First-principles data

## diamond (C), Sn_C–C_i complex, charge -1, Cs symmetry, local vibrational mode: the highest of 5 found about its light atoms, mainly a stretch of C-C
r²SCAN results
remark: the defect has a further local mode, which wasn't calculated
harmonic isotope shift ν(¹³C) − ν(¹²C) for substitution of the defect C atom: -37.8 1/cm
¹²C→¹³C isotope shift of the harmonic frequency for one C atom 1.32 Å from the defect's C: -28.3 1/cm

## zinc-blende GaAs [F-43m], As on Ga's site next to C on As's site, charge +1, C3v symmetry, local vibrational mode: the 2nd highest of 2, mainly a stretch of As-C
r²SCAN results
harmonic isotope shift ν(¹³C) − ν(¹²C) for substitution of the defect C atom: -18.3 1/cm

## zinc-blende ZnSe, Li_Zn–Li_Zn complex, charge 0, Cs symmetry, local vibrational mode: the highest of 4
r²SCAN results
isotope shift of the harmonic wavenumber for ⁶Li in place of ⁷Li at both of the defect's Li: 38.2 1/cm

## wurtzite GaN, B_Ga–V_N complex, charge +3, Cs symmetry, local vibrational mode: the 6th highest of 9, mostly of atoms other than the defect's B, in a phonon gap
r²SCAN results
remark: its lab check passed, but had no case like this
change in harmonic wavenumber when the defect's boron-11 atom is replaced by boron-10: 0.7 1/cm

## 4H-SiC [No. 186], C_Si–C_Si complex, 4H polytype, charge +1, C1 symmetry, local vibrational mode: the 5th highest of 5, in a phonon gap
r²SCAN results
remark: its lab check passed, but had no case like this
¹²C→¹³C isotope shift of the harmonic frequency with both defect C atoms substituted: -3.3 1/cm

## 2H-WS2, N_S–N_S complex, 2H polytype, at the measured lattice, charge 0, Cs symmetry, local vibrational mode: the highest of 8, shared by the defect's N and N
r²SCAN results
Δω_harm (¹⁴N → ¹⁵N at both defect N sites): -19.5 1/cm

## cubic In2O3, Mg_In–N_O complex, charge +2, C1 symmetry, local vibrational mode: the highest of 2, mainly a stretch of O-N
r²SCAN results
remark: its lab check passed, but had no case like this
harmonic wavenumber shift Δν for ¹⁵N-for-¹⁴N substitution at the defect's nitrogen atom: -25.4 1/cm
harmonic isotopic shift on replacing ¹⁶O with ¹⁸O at a site 1.26 Å from the defect's N: -36.1 1/cm

## zinc-blende InP [F-43m], Be on In's site next to Si on In's site, charge 0, Cs symmetry, local vibrational mode: the 4th highest of 12 found about its light atoms, shared by the defect's Be and Si
r²SCAN results
remark: further local modes may be missing; the cell may be too small
change in harmonic wavenumber when the defect's silicon-28 atom is replaced by silicon-30: -6.8 1/cm